Within DFT-r2SCAN, a periodically ordered alloy containing 1 Ru_Mo per 16 Mo lattice sites in Mo (space group Im$\bar{3}$m, No. 229) (neutral Mo15Ru cell of symmetry Pm-3m, in tension along [100], other stresses relaxed) is found to have a transverse strain (along [010], at 1% tensile strain) of -0.3 %, a transverse strain (along [010], at 2.5% tensile strain) of -0.6 %, a transverse strain (along [010], at 5% tensile strain) of -1.3 %, a transverse strain (along [010], at 7.5% tensile strain) of -1.9 %, a transverse strain (along [010], at 10% tensile strain) of -2.6 % and a transverse strain (along [010], at 11.2% tensile strain) of -3.0 %.
Si(OEt)4 adsorbed on bare monoclinic HfO2(001) (coverage 0.95 per nm², intact) was studied in rev-vdW-DF2//r²SCAN+rVV10 (remark: not checked against measurements; partly dissociated, with a bond stretched by over 18%; the surface is metastable, as it has a lower form; at best metastable, as a reacted form is lower in r2SCAN+rVV10), where its adsorption energy (negative if bound) equals -3.02 eV.